We ran PET-OMat-S (machine-learned potential) on LaSc2Ga2 [I4/mmm] and found that its formation energy is -0.49 eV/atom.

We ran DFT-PBEsol on CGe3 [R3m] and found that its formation energy is 0.55 eV/atom.

When magnesium tantalum boride (MgTa3B8) [P6/mmm] is calculated with r2SCAN-L (remark: doubtful: it includes the strain energy of another functional's geometry), the formation energy is -0.54 eV/atom.

We ran DFT (LDA) on cerium cobalt iridium germanide (CeCoIrGe2) [I-4m2] (remark: doubtful: it includes the strain energy of another functional's geometry) and found that its formation energy is -0.65 eV/atom.

We ran DFT-r2SCAN on Cu2FeCl4 [I-42m] and found that its formation energy is -0.78 eV/atom.

We ran r2SCAN+D3(BJ) on Se4Sn3Te2 [P-3m1] and found that its formation energy is -0.31 eV/atom.

When SnZnTe2 [P3m1] is calculated with rVV10, the formation energy is -0.24 eV/atom.

When the Ba-Mg-Ga-Pb compound BaMg4Ga2Pb [P4/mmm] is calculated with r2SCAN+rVV10, the formation energy is -0.32 eV/atom.

We ran r2SCAN+D3(BJ)-ATM on HgLiNaSe4Si [I-4] and found that its formation energy is -0.79 eV/atom.

Measurements on AgGaSe2 (I-42d) find a formation enthalpy of -239.4 kJ/mol (298 K, EMF). When chalcopyrite silver gallium selenide [I-42d] is calculated with GAM, the formation energy is -0.42 eV/atom.

We ran vdW-DF2 on Cu5Ga [Cmmm] and found that its formation energy is 0.01 eV/atom.

We ran PET-OMat-S (machine-learned potential) on the Y-Ru-Au compound Y3Ru2Au [P4/mmm] and found that its formation energy is -0.52 eV/atom.

We ran DFT-r2SCAN on the Mg-Cu compound MgCu5 [P6/mmm] and found that its formation energy is 0.00 eV/atom.

When BaGeS2 [Pm] is calculated with optB88-vdW, the formation energy is -1.45 eV/atom.

We ran r2SCAN+D4 on rubidium lanthanum silver iodide (Rb2LaAgI6) [P-3m1] and found that its formation energy is -1.64 eV/atom.

Measurements on Sb4SnTe7 (P-3m1) find a formation enthalpy of -202.4 kJ/mol (298 K, EMF measurements). When Sb4SnTe7 [P-3m1] is calculated with OFR2 (remark: doubtful: it includes the strain energy of another functional's geometry), the formation energy is -0.15 eV/atom.

When tantalum tungsten silicide (TaW3Si8) [Pmmm] is calculated with AM05, the formation energy is -0.52 eV/atom.

When In5AsSb4 [I-4] is calculated with PBEsol+D3(BJ), the formation energy is -0.02 eV/atom.

When Al2CO (aluminum monoxycarbide) [R-3m] is calculated with DFT-PBEsol, the formation energy is -1.29 eV/atom.

We ran DFT-r2SCAN on GaHI [Immm] and found that its formation energy is -0.25 eV/atom.

We ran DFT-HSE06 on CsSrI3 (cesium strontium iodide) [Cmcm] and found that its formation energy is -1.92 eV/atom.

We ran PET-MAD-S 1.6 (machine-learned potential) on AlGaGeRb2Si [Cm] and found that its formation energy is -0.17 eV/atom.

When magnesium zinc selenide (MgZn3Se4) [Pm] is calculated with r2SCAN+D3(BJ)-ATM, the formation energy is -0.98 eV/atom.

When barium magnesium nitride (Ba3MgN) [Pm-3m] is calculated with WC, the formation energy is -0.22 eV/atom.

When ZrAuIn [Cmcm] is calculated with DFT-PBEsol, the formation energy is -0.46 eV/atom.

When barium ruthenium indium oxide (Ba2RuInO6) [Fm-3m] is calculated with DFT-PBEsol (remark: not the ground state), the formation energy is -2.01 eV/atom.

We ran r2SCAN+D3(BJ) on AgGaSeTe [Cc] (remark: doubtful: it includes the strain energy of another functional's geometry) and found that its formation energy is -0.41 eV/atom.

When Mn4Pd [I4/mmm] is calculated with DFT-PBEsol (remark: not the ground state), the formation energy is 0.06 eV/atom.

When Pb2Ge2S3Se [R-3m] is calculated with MS2 (remark: doubtful: it includes the strain energy of another functional's geometry), the formation energy is -0.34 eV/atom.

We ran rev-vdW-DF2 on Ba2Cl2MgS2 [I4/mmm] and found that its formation energy is -2.25 eV/atom.

When SrCaNb2N2O4 [I4mm] is calculated with MS1, the formation energy is -2.37 eV/atom.

We ran DFT (LDA) on the Hf-Pd-Ag-Ga compound HfPdAgGa [F-43m] (remark: doubtful: it includes the strain energy of another functional's geometry) and found that its formation energy is -0.44 eV/atom.